Simulation summary

According to r²SCAN, an O atom (bonded to 3 In; 3.37 Å from the defect) at an O vacancy holding one H (charge +1; as H on metal; the missing O was bonded to 3 In; nearest metals In at 2.0 Å, In at 2.2 Å, In at 2.3 Å, Ga at 3.2 Å and Zn at 3.6 Å) in low-density amorphous InGaZnO₄ (4.75 g/cm³) (remark: such values missed their lab check; a learned potential made the glass) has a ¹⁷O quadrupolar coupling constant C_Q of 5.68 MHz and a quadrupolar asymmetry parameter η_Q of 0.75.